Simulation summary

| formula | symmetry | system | method | remark | energy of formation [eV] |
|---|---|---|---|---|---|
| rhombohedral intermetallic Y$_{2}$Ir$_{3}$Zn | R$\bar{3}$m, rhombohedral | neutral Ir monovacancy, pure-element reservoirs, 24-atom supercell | SCAN | doubtful: it includes the strain energy of another functional's geometry | 2.32 |
| tetragonal HfSiC$_{2}$ | P$\bar{4}$m2, tetragonal | neutral Hf monovacancy, pure-element reservoirs, 32-atom supercell | SOGGA11 | - | 3.95 |
| monoclinic Ge$_{5}$Si$_{9}$C$_{2}$ | Pm, monoclinic | neutral C monovacancy (next to 4 Si), pure-element reservoirs, 32-atom supercell | MACE-MPA-0 (machine-learned potential) | - | 0.63 |
| orthorhombic strontium titanium oxide Sr$_{4}$Ti$_{4}$O$_{11}$ | Pmm2, orthorhombic | neutral Sr monovacancy (site 1 of 4), pure-element reservoirs, 38-atom supercell | optB88-vdW | doubtful: it includes the strain energy of another functional's geometry | 3.90 |
| hexagonal intermetallic Rh$_{5}$Pt | P$\bar{6}$2m, hexagonal | neutral Rh antisite on the Pt site, in the rhodium-rich limit, using a cell of 36 atoms | SCAN+rVV10 | doubtful: it includes the strain energy of another functional's geometry | 0.34 |
| rhombohedral nickel indium tin sulfide Ni$_{3}$InSnS$_{2}$ | R$\bar{3}$m, rhombohedral | neutral In monovacancy, pure-element reservoirs, 28-atom supercell | PET-OMAD-S (machine-learned potential) | - | 1.45 |
| cubic intermetallic MgRuNiAl | F$\bar{4}$3m, cubic | neutral Mg antisite on the Ni site, pure-element reservoirs, 32-atom supercell | MACE-MPA-0 (machine-learned potential) | - | 0.81 |
| hexagonal intermetallic CaYPd$_{6}$ | P$\bar{6}$m2, hexagonal | neutral Ca antisite on the Pd site (site 2 of 2), pure-element reservoirs, 24-atom supercell | PBEsol | - | -0.23 |
| tetragonal yttrium rhodium phosphide YRh$_{3}$P | I4mm, tetragonal | neutral interstitial P, pure-element reservoirs, 25-atom supercell | HSE06 | doubtful: it includes the strain energy of another functional's geometry | -0.23 |
| orthorhombic CrAsSe | Pca2$_{1}$, orthorhombic | neutral interstitial As, pure-element reservoirs, 24-atom supercell | PBEsol | doubtful | 1.79 |
| rhombohedral intermetallic PtPd$_{3}$Cu$_{3}$ | R$\bar{3}$, rhombohedral | neutral Pd antisite on the Pt site, pure-element reservoirs, 28-atom supercell | MACE-MPA-0 (machine-learned potential) | - | 0.08 |
| monoclinic Ge$_{8}$S$_{3}$Te$_{5}$ | Pm, monoclinic | neutral H interstitial, pure-element reservoirs, 32-atom supercell | PBEsol | - | 1.02 |
| hafnium tantalum selenide Hf$_{2}$TaSe$_{6}$ | - | neutral Se monovacancy in a sheet, pure-element reservoirs, 36-atom supercell | r²SCAN+SOC | doubtful: it includes the strain energy of another functional's geometry | 3.05 |
| tetragonal intermetallic YAuGa$_{6}$ | P4/mmm, tetragonal | neutral Y antisite on the Ga site (next to 5 Ga), pure-element reservoirs, 32-atom supercell | PET-OMat-S (machine-learned potential) | - | -0.28 |
| tetragonal intermetallic Pt$_{5}$AlSn | P4/mmm, tetragonal | neutral Sn antisite on the Pt site (11-fold site), pure-element reservoirs, 28-atom supercell | WC | doubtful: it includes the strain energy of another functional's geometry | -0.04 |
| trigonal niobium tungsten molybdenum carbide Nb$_{2}$W$_{2}$MoC$_{5}$ | P3m1, trigonal | neutral Mo monovacancy, pure-element reservoirs, 40-atom supercell | r²SCAN | - | 5.67 |
| orthorhombic intermetallic RuRhAl$_{12}$ | Amm2, orthorhombic | neutral Al monovacancy (next to 9 Al, 1 Rh and 1 Ru), pure-element reservoirs, 28-atom supercell | BEEF-vdW | doubtful: it includes the strain energy of another functional's geometry | 0.62 |
| monoclinic intermetallic CrFe$_{5}$Ni$_{6}$ | C2/m, monoclinic | neutral Cr antisite on the Fe site (next to 1 Cr, 3 Fe and 8 Ni), pure-element reservoirs, 24-atom supercell | SevenNet-0 (machine-learned potential) | - | -0.02 |
| monoclinic TaMo$_{3}$Se$_{4}$Te$_{4}$ | Cm, monoclinic | neutral Mo monovacancy (site 1 of 3), pure-element reservoirs, 24-atom supercell | rVV10 | - | 3.07 |
| rhombohedral intermetallic Zr$_{2}$VCo$_{3}$ | R$\bar{3}$m, rhombohedral | neutral Zr monovacancy, pure-element reservoirs, 24-atom supercell | LDA | doubtful: it includes the strain energy of another functional's geometry | 2.68 |
| CaIn6Sn | P4/mmm | neutral Ca vacancy, 32-atom cell, from the pure elements | PET-OMat-S (machine-learned potential) | - | 1.67 |
| IrCo3Si2 | Pmc21 | neutral Ir-on-Co antisite (next to 4 Si), 24-atom cell, from the pure elements | PET-OMat-S (machine-learned potential) | - | 0.23 |
| MgPt3O8 | R-3m | neutral Pt-on-Mg antisite, 48-atom cell, from the pure elements | rVV10 | doubtful | 3.54 |
| tetragonal rhodium palladium selenide Rh$_{5}$PdSe$_{8}$ | I$\bar{4}$m2, tetragonal | neutral Rh monovacancy (4-fold site), pure-element reservoirs, 28-atom supercell | PBEsol | - | 0.61 |